Crystal  Space group  System  Theory  Remark  Result
Sb2Se  P-3m1  (0001) surface, ending in Sb over Sb and Se  r²SCAN+rVV10  -  cleavage energy 30.4 meV/Å²; scalar surface stress ½ Tr f (positive if tensile) 1.1 N/m
calcium ferrite-type MgAl2O4  Pnma  O vacancy, site 4c at 0.09 0.25 0.57  r²SCAN with HSE06 band edges  further charges may be stable  trap level Et − Ev (+1/+2) 4.24 eV; trap depth Ec − Et (+1/+2) 2.89 eV; trap level Et − Ev (0/+1) 4.46 eV; trap depth Ec − Et (0/+1) 2.67 eV